DFT results

## a 6-atom W cluster on bare NiAl(110), lowest heaped or upright form
r2SCAN+rVV10 results
d$_{min}$(W-W) in the cluster: 2.45 Å
nearest-neighbour distance to surface Ni: 2.47 Å
Q$_{Bader}$ of the cluster: -0.48 e
total Hirshfeld spin moment of the cluster: 0.0 Bohr magnetons
cluster/support interaction energy with the isolated cluster kept at its adsorbed geometry (positive for attraction): 14.14 eV